Simulation summary

Within r2SCAN+D3(BJ), a neutral V vacancy (8-fold site) in V3O7 (space group Pmmn) (40-atom cell) (remark: doubtful: the result may have an error that comes from the set-up or the analysis) is found to have a mean outward displacement of first-shell atoms from the defect site of 1.079 Å. Within HSE06 hybrid DFT, a substitutional magnesium impurity at the indium site (site 3 of 3) in AgIn5 (space group No. 123) (1 of 20 replaced) is found to have a density of states within about 0.4 eV of the Fermi energy of 0.388 states/eV per atom. Within HSE06 hybrid DFT, a (10-10)-oriented surface of YPt2Ge (space group No. 194) (15.0 Å thick) is found to have a work function φ of 3.68 eV. Within HISS, a (11-20)-oriented surface of MgZrO3 (space group No. 148) (10.7 Å thick) is found to have an ionization energy of 7.96 eV. Lu2NbVO8 (space group C2) was studied in HSE06 hybrid DFT, where its calculated Eg equals 4.20 eV. A substitutional manganese impurity at the antimony site in famatinite Cu3SbS4 (space group No. 121) (1 of 4 replaced) was studied in r2SCAN meta-GGA, where its energy of substitution equals -1.54 eV. Bi substituting for Ir in NiAs-type IrSn (space group P63/mmc) (16.7% Bi) was studied in r2SCAN meta-GGA, where its unit-cell parameter a equals 4.222 Å, its unit-cell edge length c equals 5.489 Å, its ⟨d⟩ from the doped site to its 8 NNs equals 2.983 Å and its volumetric strain based on volume per atom equals 9.149 %. Within HSE12+SOC, a substitutional germanium impurity at the silicon site (site 4 of 4) in Sr5Ca3Si4 (space group No. 6) (1 of 8 replaced) is found to have a calculated maximum gap around the Fermi energy of 1.001 eV and a calculated gap between the highest occupied and lowest unoccupied levels of 1.001 eV. Within r2SCAN+D3(BJ), a nanosheet of CuBi (space group No. 51) (1-layer slab) is found to have a work function φ of 3.87 eV. Mg2CdHgTe4 (space group No. 156) was studied in HSE06 hybrid DFT, where its unit-cell parameter a equals 4.611 Å, its unit-cell edge length c equals 15.03 Å, its crystal density equals 5.234 g/cm^3, its average nearest-neighbour interatomic distance equals 2.817 Å and its shortest interatomic contact equals 2.805 Å. Within HSE06 hybrid DFT, Cs3RbSc4S8 (space group No. 160) is found to have a formation energy of -1.89 eV atom⁻¹. Within DFT (PBEsol), VMo8 (space group No. 139) is found to have an atomic volume of 15.1 Å^3/atom. Fe2PtAu (space group No. 123) was studied in HSE06 hybrid DFT, where its calculated Eg equals 0.00 eV. Ti2TaNbC3 (space group R3m) was studied in WC, where its density of states within about 0.4 eV of the Fermi energy equals 0.564 states/eV per atom. A (010)-oriented surface of MnAlB (space group No. 12) (8.7 Å thick) was studied in r2SCAN meta-GGA, where its density of states within about 0.2 eV of the Fermi energy equals 0.307 states/eV per atom, its spin polarization around the Fermi energy equals -32.82 % and its highest spin magnetic moment among all atomic sites equals 2.863 μB. Within DFT-LDA, a substitutional antimony impurity at the zinc site in Hg3ZnS4 (space group No. 215) (1 of 4 replaced) is found to have an energy of substitution of 2.77 eV.